| compound | case | functional | remark | mean internuclear distance r of the bonds taking part in the stretch [Å] |
|---|---|---|---|---|
| clean Si(001)-2×1 | band of the Si-H stretch of SiH bonded to three Si (one mode per cell) at the reacting site after the step SbH3(g) → SbH2* + H* (at the two atoms of one dimer (bare Si and bare Si)), 2.4 nm² cell | rev-vdW-DF2 | the product may have lower forms | 1.505 |